Simulation summary

## amorphous InGaZnO4 quenched at 270 K/ps, In atom (neighbours O at 2.14, 2.14, 2.16, 2.18 and 2.24 Å; nearest metal Zn at 3.08 Å; 2.29 Å from the defect) at an O vacancy (charge +1; the missing O was bonded to 2 In, 1 Ga and 1 Zn; nearest metals Ga at 1.9 Å, Zn at 2.0 Å, In at 2.2 Å, In at 2.3 Å and Ga at 3.7 Å)
HSE06 on r2SCAN geometries results
remark: not checked against measurements; a learned potential made the glass; it may ionize in a larger cell; this method's Ga and In couplings were 30 to 70% too small in two measured radicals; the isotropic part lacks core polarization; this form is never the stable one in HSE06
Fermi contact term for ¹¹⁵In: 973 MHz
weakest principal hyperfine coupling to the indium-115 nucleus: 960 MHz
¹¹⁵In hyperfine coupling tensor principal component (intermediate in magnitude): 961 MHz
principal value of A(¹¹⁵In) with the largest magnitude: 1000 MHz

## CH3OH adsorbed on the Si-terminated Mo3Si(110) surface
rev-vdW-DF2 results
ΔE_ZPE upon adsorption: 0.06 eV
net Bader charge of the adsorbate: 0.00 e
ΔΦ_ads at an area of 1.35 nm² per adsorbate: -0.51 eV
maximum harmonic vibrational wavenumber of the adsorbate: 3562 1/cm

## stepwise complex formation equilibrium [WF5(H2O)] + F⁻ ⇌ [WF6]⁻ + H2O in aqueous medium
ωB97M-V/C-PCM//B3LYP-D4 with no outer waters results
remark: the same calculation in ωB97M-V/SMD missed its lab check
log10 of the complex formation constant at 25 °C: 26.9

## gaseous GaH3(PMe3)⁺, doublet, in loosely held pieces, cation of: trihydrido(trimethylphosphine)gallium
ωB97X-D3(BJ) results
shortest gallium–hydrogen distance: 1.573 Å
d(Ga–P): 2.401 Å

## CaF2 (Fm-3m), cleavage on the (311) plane, fluorite-type structure, a corrugated cut whose sides interlock by 0.82 Å, with F outermost on both sides
r2SCAN results
remark: this cut was chosen for its relaxed work, and a flat one may break fewer bonds
decohesion energy without relaxation at a separation of 1.05 Å beyond the equilibrium interplanar spacing: 1.261 J m⁻²
decohesion energy without relaxation at a separation of 1.4 Å beyond the equilibrium interplanar spacing: 1.596 J m⁻²
decohesion energy without relaxation at a separation of 1.9 Å beyond the equilibrium interplanar spacing: 1.883 J m⁻²
decohesion energy without relaxation at a separation of 2.6 Å beyond the equilibrium interplanar spacing: 2.057 J m⁻²
decohesion energy without relaxation at a separation of 3.6 Å beyond the equilibrium interplanar spacing: 2.132 J m⁻²
unrelaxed W_sep at large separation: 2.147 J m⁻²

## amorphous hydrogenated carbon (a-C:H) containing 36 at.% hydrogen (C96H54 model), one Xe atom, bottleneck in one amorphous cell, ringed by 21 C atoms, centred 1.62 Å from the closest atom of the unperturbed matrix, shortest contact d(Xe–H) = 2.14 Å
r2SCAN+rVV10 results
remark: not checked against measurements; the glass is a bond-switching model
permeation energy barrier ΔE_perm (top of the easiest pathway through the glass, with the free gas as zero): 4.22 eV
diffusion energy barrier ΔE_diff (top of the easiest pathway through the glass, with the lowest-energy site as zero): 3.05 eV
zero-point contribution to the permeation barrier: 0.02 eV

## copper (Cu) (Fm-3m), interstitial carbon atom paired with a substitutional chlorine atom on the copper site, supercell size: 108 sites
r2SCAN results
distance between the carbon and chlorine atoms in the most energetically favorable arrangement found: 3.38 Å

## a-SiO2 (normal density, bond-switching model), one H2O molecule, diffusion bottleneck of a single cell, in an Si7O7 ring, centered 2.37 Å from the closest atom of the guest-free glass, closest contact d(H–O) = 1.72 Å
PBE0-D3(BJ) on r2SCAN+rVV10 geometries results
remark: not checked against measurements; the glass is a bond-switching model
permeation energy barrier ΔE_perm (top of the easiest pathway through the glass, with the free gas as zero): 0.18 eV
diffusion energy barrier ΔE_diff (top of the easiest pathway through the glass, with the lowest-energy site as zero): 0.67 eV

## cation-codoped polar orthorhombic ZrO2 containing Ba (3.12% of cation sites) and Ta (6.25% of cation sites), zero external stress, random alloy modelled by one Zr29Ta2BaO64 SQS
r2SCAN+rVV10 results
ECN of O: 3.3
mean O bond length: 2.138 Å

## Ru(0001), with a full layer of H in fcc hollows, reaction MoO2Cl2 → MoO2Cl* + Cl*, 1.01 nm² cell
rev-vdW-DF2//r2SCAN+rVV10 results
remark: r2SCAN+rVV10 missed its lab check on barriers; a lower path may exist
transition-state energy relative to the adsorbed state: 1.01 eV
transition-state energy relative to the separated reactants: 0.64 eV

## rearranged form of fluorinated rutile TiO2(110), with terminal F and bridging F, after replacing 5.2 O per nm² by 2 F each, simulation cell with a 1.15 nm² cross-section parallel to the surface
r2SCAN+rVV10 results
remark: a rebuilt layer, which a real surface needn't reach; sensitive to the slab's thickness
mean Bader charge of lifted surface Ti bonded to 3 F from the added atoms, before modification: 2.41 e
final mean Bader charge on lifted surface Ti with 3 bonds to added F: 2.50 e
mean length of the intact back bonds to F before the modification (lifted surface Ti bonded to 3 F of the added atoms): 1.946 Å
mean length of the intact back bonds to F after the modification (lifted surface Ti bonded to 3 F of the added atoms): 2.051 Å

## W(110)/amorphous HfO2/W(110) stack, O atom (bonded to 2 Hf at 1.98 to 2.00 Å and 1 W at 2.12 Å; 2.2 Å into the amorphous HfO2 from the electrode's outer plane) in a stack
r2SCAN results
remark: one small model of the interface; the stack has a lower, rebuilt form
ground-state Bader charge of O: -1.33 e
number of electrons gained by the core-ionized atom in bands within ~1 eV of E_F: -0.02

## silicon (Si), niobium in an interstitial position (Nb_i), most stable geometry for each charge state
DD-r2SCAN results
remark: the spin is unsure
(+1/0) charge transition level above the VBM: 0.54 eV
pressure coefficient of the energy separation from the VBM up to the (+1/0) level: -15 meV/GPa
pressure coefficient of the energy separation from the (+1/0) level up to the CBM: -2 meV/GPa
experiment: Si (Fd-3m): defect level above the valence band 0.62 eV (for Nb, donor, interstitial)

## Al/Sc-terminated Al3Sc(111) with adsorbed Al(CH3)2Cl2
rev-vdW-DF2 results
remark: some starts fell apart, so it may be short-lived
net Bader charge of the adsorbate: -0.82 e
ΔΦ_ads at an area of 1.16 nm² per adsorbate: 0.13 eV
maximum harmonic vibrational wavenumber of the adsorbate: 3010 1/cm

## SiMe3(OMe) adsorbed on bare α-Al2O3(0001), coverage 0.73 per nm², intact
RPA+rSE@PBEsol//r2SCAN+rVV10 results
remark: not checked against measurements; at best metastable, as a reacted form is lower in r2SCAN+rVV10
E_slab+ads − E_slab − E_ads,free: -1.92 eV

## cobalt (Co) (P63/mmc), unsupported nanowire of diameter 0.93 nm with its axis along [10-10], made, 28 atoms per unit cell
RPBE on rescaled PBEsol geometries results
remark: this method missed its lab check on elements' work functions
work function: 4.15 eV